compound; symmetry; case; functional; remark; equilibrium E_a for V-vacancy-assisted diffusion from the ground-state site, V-rich [eV]; equilibrium activation energy for diffusion by the V vacancy mechanism, relative to its most stable site (N-rich limit) [eV]
vanadium nitride VN; P6̄m2; Nb in solid solution, Δμ_i ≤ 0 and vacancy E_f ≥ 0 as the only bounds on the rich limits, no limits from other compounds; PBEsol on r2SCAN geometries; the same calculation in r2SCAN missed its lab check; 7.20; 4.45